First-principles data

We ran PBE on the (110) face of titanium chromium nitride TiCrN₂ (space group P4/mmm) (8.4 Å thick layer) and found that its γ_surf is 1.1 J/m^2. When the (112̄0) face of cadmium mercury sulfide CdHgS₂ (space group R3m) (6.3 Å thick layer) is calculated with PBE0@PBE, the conduction band minimum below the vacuum level is 3.9 eV. When the (110) face of hafnium titanium nitride HfTi₃N₄ (space group P4/mmm) (10.9 Å thick layer) is calculated with PBE, the work function is 2.6 eV. When a neutral Ga vacancy in a sheet of GaTe (36-atom cell) is calculated with r2SCAN+D3(BJ) (remark: doubtful), the work function is 5.4 eV. Experiment gives HfS2 (P-3m1) a = 3.622, c = 5.88 Å (C6). When 1T-HfS2 (space group P-3m1) is calculated with PBE+D3(BJ), the unit-cell edge length a is 3.606 Å and the unit cell dimension c is 5.769 Å. We ran TPSS on a neutral N vacancy (next to 3 Si) in ZrSi5N8 (space group I-4) (28-atom cell) and found that its total spin magnetic moment of the cell is 1 Bohr magnetons and its largest atomic spin magnetic moment is 0.201 Bohr magnetons. We ran PBE on a thin (100)-oriented layer of Na₂CsBO₃ (thickness ~9 Å, S replacing the outermost O atoms) and found that its conduction band minimum below the vacuum level is 1.7 eV. We ran SevenNet-l3i5 (machine-learned potential) on the hafnium molybdenum cobalt silicide HfMoCo₂Si₂ (space group Pmn2₁) and found that its cell volume per atom is 13 Å³/atom. When dhcp potassium is calculated with PBE, the electronic density of states near the Fermi level (within about 0.2 eV) is 0.796 states/eV per atom and the ⟨vF⟩ is 7.773 10⁵ m/s. We ran PBE+D3(BJ) on a sheet of In3GaTe2Se2 (space group Cm) (1 layer) and found that its calculated Eg^dir is 1.257 eV. We ran PBE on the hafnium tungsten carbide HfWC (space group P3m1) and found that its elastic modulus C13 is 133.9 GPa, its elastic modulus C33 is 457.0 GPa, its elastic modulus C44 is 110.2 GPa, its ν_VRH is 0.286, its polycrystalline longitudinal sound velocity is 5.193 km s⁻¹ and its vt (polycrystal) is 2.844 km s⁻¹. We ran PBE on a thin (0001)-oriented layer of tellurium (thickness ~8 Å, Se replacing the outermost Te atoms) and found that its electronic density of states near the Fermi level (within about 0.2 eV) is 0.475 states/eV per atom.